| crystal | symmetry | functional | remark | bulk modulus [GPa] | experiment |
|---|---|---|---|---|---|
| GeTi2SnO6 | P4/mmm | DFT-PBEsol | - | 194 | - |
| titanium niobium nitride (TiNb2N3) | P-3m1, No. 164 | PET-OMAD-S (machine-learned potential) | - | 288 | - |
| titanium vanadium tin sulfide (TiVSn2S8) | C2/m, No. 12 | MACE-MPA-0 (machine-learned potential) | - | 43 | - |
| ordered Sc0.2In0.4Al0.4N | C2/m, No. 12 | PET-OMat-S (machine-learned potential) | - | 191 | - |
| In6AsSb5 | Cm, No. 8 | PET-MAD-S 1.6 (machine-learned potential) | - | 45 | - |
| In4O4SeTe | C2/m, No. 12 | MACE-MPA-0 (machine-learned potential) | - | 72 | - |
| magnesium cobalt titanium oxide (MgCoTi4O8) | F-43m, No. 216 | MACE-MPA-0 (machine-learned potential) | - | 181 | - |
| AgCd intermetallic | P-6m2, No. 187 | revPBE | - | 69 | - |
| BC8 Si | - | MACE-MPA-0 (machine-learned potential) | - | 67 | bulk modulus 117 GPa (Si-III (bc8), pressure derivative fixed at 5, compression) |
| zinc bismuth niobium nitride (Zn2BiNbN4) | Pm, No. 6 | PET-OMAD-S (machine-learned potential) | - | 131 | - |
| Li2Sr intermetallic | Fd-3m, No. 227 | DFT (LDA) | - | 14 | - |
| In4Ga2PSb5 | P3m1, No. 156 | PET-OMAD-S (machine-learned potential) | - | 45 | - |
| hafnium zirconium niobium nitride (HfZrNbN3) | P3m1, No. 156 | PET-MAD-S 1.6 (machine-learned potential) | - | 222 | - |
| ruthenium cobalt silicide (RuCoSi4) | P4/mmm, No. 123 | PET-OMat-S (machine-learned potential) | - | 156 | - |
| Mg2SnGeO6 | R3 | rigid-ion Morse (force field) | - | 165 | - |
| magnesium lead sulfide (Mg3PbS4) | Pm-3m, No. 221 | PET-OMat-S (machine-learned potential) | - | 64 | - |
| CoAlNi intermetallic | P3m1, No. 156 | SevenNet-0 (machine-learned potential) | - | 162 | - |
| EuPbSeTe | R3m, No. 160 | SevenNet-0 (machine-learned potential) | - | 39 | - |
| Sn2GeS3 | P-3m1, No. 164 | PET-MAD-S 1.6 (machine-learned potential) | - | 56 | - |
| ordered Ge0.3Si0.7 | Cm, No. 8 | SevenNet-l3i5 (machine-learned potential) | - | 84 | - |
| Fe3Co2Ni intermetallic | Cmmm, No. 65 | EAM (force field) | doubtful: it relaxed to a cell whose proportions differ from the given one's by over 8% | 167 | - |
| L12 Pt3Fe | - | DFT-PBE | not the ground state | 228 | - |
| Mg2Sn2STe3 | Pmmm | PET-MAD-S 1.6 (machine-learned potential) | - | 47 | - |
| LiO3Cl | Pnma, No. 62 | DFT-PBEsol | - | 19 | - |
| tantalum nickel silicide (TaNiSi) | F-43m, No. 216 | DFT-PBEsol | - | 203 | - |
| LiMg2Ga intermetallic | Fm-3m, No. 225 | MACE-MPA-0 (machine-learned potential) | - | 32 | - |
| Ge5C3 | P-43m, No. 215 | DFT-PBE | - | 121 | - |
| zirconium tin oxide (ZrSnO4) | Cmmm, No. 65 | MACE-MPA-0 (machine-learned potential) | - | 183 | - |
| NbMo3 intermetallic | Pm-3n, No. 223 | MACE-MPA-0 (machine-learned potential) | - | 169 | - |
| ordered Ta0.5Nb0.5N | P-6, No. 174 | PET-OMat-S (machine-learned potential) | - | 300 | - |
| Zr3Ge3N8 | R-3m | PET-OMAD-S (machine-learned potential) | - | 208 | - |
| MgAgAs-type HfNiSn | - | DFT-PBEsol | - | 141 | - |